## ordered In$_{0.5}$Ga$_{0.5}$Te (I4/mcm), -1.5% uniaxial strain parallel to [100]
MACE-MPA-0 (machine-learned potential) results
strain energy per atom: 0.537 meV atom⁻¹
longitudinal stress in uniaxial tension (+) or compression (−): -0.370 GPa

## In$_{3}$Al$_{2}$P$_{4}$Sb (Imm2), +1.6% uniaxial strain parallel to [100]
SevenNet-0 (machine-learned potential) results
strain energy per atom: 1.436 meV atom⁻¹
longitudinal stress in uniaxial tension (+) or compression (−): 1.119 GPa

## BaPdCuGa (R3m), -3% (0001) biaxial strain
rev-vdW-DF2 results
remark: doubtful
strain energy per atom: 18.66 meV atom⁻¹

## Cs$_{2}$SrCdCl$_{6}$ (Fm$\bar{3}$m), +1.6% (110) biaxial strain
DFT-PBEsol results
strain energy per atom: 2.059 meV atom⁻¹
average in-plane stress (tensile positive): 0.632 GPa

## NiCu3In2 (P-3m1), -1.2% biaxial strain in the (10-10) plane
MACE-MPA-0 (machine-learned potential) results
strain energy per atom: 1.199 meV atom⁻¹
average in-plane stress (tensile positive): -0.789 GPa

## Zr$_{2}$InN (P6$_{3}$/mmc), +1% (11$\bar{2}$0) biaxial strain
PET-OMAD-S (machine-learned potential) results
strain energy per atom: 2.357 meV atom⁻¹
average in-plane stress (tensile positive): 2.270 GPa

## Fr$_{2}$WOCl$_{5}$ (I4mm), +3% (001) biaxial strain
PET-MAD-S 1.6 (machine-learned potential) results
strain energy per atom: 2.096 meV atom⁻¹
average in-plane stress (tensile positive): 0.438 GPa

## CaSn$_{2}$ (P$\bar{3}$m1), +1.5% uniaxial strain parallel to [11$\bar{2}$0]
PET-OMat-S (machine-learned potential) results
strain energy per atom: 0.819 meV atom⁻¹
longitudinal stress in uniaxial tension (+) or compression (−): 0.552 GPa